Simulation summary

orthorhombic VB4 (Immm, #71) by DFT (r2SCAN) -> density of electronic states g(E) within roughly 0.2 eV on either side of the Fermi level 0.315 states/eV per atom